DFT results

bare a-InGaZnO4, surface Ga atom (bonded to 4 O, and to S of the adsorbate; 1.7 Å below the adsorbate-free surface's top heavy atom) beside intact adsorbed H2S, surface coverage 0.86 nm⁻² by PBEsol ΔSCF on r2SCAN+rVV10 geometries (remark: its lab check passed, but had no case like this; one small patch, and a learned potential made the glass; at best metastable, as a reacted form is lower) → ΔBE(Ga 2p3/2) vs. the substrate peak -0.12 eV